First-principles data

ωB97M(2)//PBE0-D3(BJ) run on the gas-phase reaction AlCl2(OMe) → AlHCl2 + HCHO (remark: not checked against measurements) finished: ΔH(298 K) of reaction = 209.4 kJ/mol
r2SCAN-D4//PBE0-D3(BJ) run on the gas-phase reaction SbH2(SMe) → SbH + MeSH (remark: not checked against measurements) finished: ΔH(298 K) of reaction = 131.9 kJ/mol